Calculated properties

gaseous CH3CHOH by ωB97M-V//ωB97X-D3(BJ) (remark: not checked against measurements; the ion is at best metastable) -> EA_ad -0.29 eV
gaseous AlH2Me, name: dihydrido(methyl)aluminium by CCSD(T)//ωB97X-D3(BJ) (remark: not checked against measurements) -> EA_ad 0.18 eV, anion VDE 0.81 eV
gaseous C7H4N (SMILES N#Cc1[c]cccc1) by ωB97M-V//ωB97X-D3(BJ) (remark: not checked against measurements) -> EA_ad 1.98 eV
gaseous C4H2, name: butadiyne by CCSD(T)//ωB97X-D3(BJ) (remark: the ion is at best metastable) -> EA_ad -0.40 eV
gaseous SiF2ClBr, name: bromochlorodifluorosilane by r2SCAN-D4//ωB97X-D3(BJ) (remark: not checked against measurements) -> EA_ad 0.87 eV, anion VDE 2.89 eV
gaseous AsH2(OH), name: hydroxyarsine by CCSD(T)//ωB97X-D3(BJ) (remark: not checked against measurements; more diffuse functions might bind the anion more; the ion is at best metastable) -> EA_ad -0.40 eV, anion VDE 0.17 eV
gaseous CH2NMe2, name: dimethylaminomethyl radical by B2GP-PLYP-D3(BJ)//ωB97X-D3(BJ) (remark: the ion is at best metastable) -> EA_ad -0.37 eV
gaseous Cr(CO)5, name: pentacarbonylchromium by PBE0-D3(BJ)//ωB97X-D3(BJ) (remark: not checked against measurements) -> EA_ad 2.22 eV, anion VDE 2.47 eV